First-principles data

InGaAsSb (P21/m)
functional: r²SCAN
density of states N(E) averaged over approximately EF ± 0.2 eV: 0.377 states/eV per atom